Computed values

DFT-LDA run on BaSrCaRuO6 in I-4 (remark: doubtful: it includes the strain energy of another functional's geometry) finished: ΔE_mix vs. I4/m Ba₂CaRuO₆ and I4/m Sr₂CaRuO₆ = 8.980 meV atom⁻¹